Calculated properties

When Cu thermal ALD process [CuI]3/O2/NH3 on Cu(111) (doses: 10 Pa for 2 s then 100 Pa for 10 s then 100 Pa for 10 s, with 5 s purges) is calculated with a mean-field microkinetic model on optB88-vdW//rev-vdW-DF2 (worse than guessing on published processes) (remark: this model missed its lab check; growth may be false or begin too cold, as the functionals may put it too far downhill; saturation is unsure, as dense layers rebuild the surface; unlimited, CVD-like growth from an endless supply of gas), the net Cu growth per cycle (400 °C) is 8.8 atoms/nm².